Calculated properties

Crystal, Space group, Case, Functional, Plasma energy of the free electrons [eV]
Ga2CoY, Cmmm, -, "r2SCAN, from the optical spectrum", 2.03
Ir7Mg, Fm-3m, -, "r2SCAN, from the optical spectrum", 7.49
Pd3Se8, R-3, -, "r2SCAN, from the optical spectrum", 2.87
Hf4IrTl, P4/mmm, -, "r2SCAN, from the optical spectrum", 3.97
Pd2CuCd, P4/mmm, "wavelength: 248, thickness: 10", "r2SCAN, from the optical spectrum", 5.83
Cr5Se6S2, P-3m1, -, "r2SCAN, from the optical spectrum", 1.62
PtTmGe2, Immm, -, "r2SCAN, from the optical spectrum", 3.47
Sr2FeO4, I4/mmm, -, "r2SCAN, from the optical spectrum", 2.81
cubic perovskite FeBaO3, -, -, "r2SCAN, from the optical spectrum", 3.31
Ho2HgPb3, Amm2, -, "r2SCAN, from the optical spectrum", 4.60
Li2Ni12P7, P-6, -, "r2SCAN+rVV10, from the optical spectrum", 2.76
AuCa, Cmcm, -, "r2SCAN+rVV10, from the optical spectrum", 4.91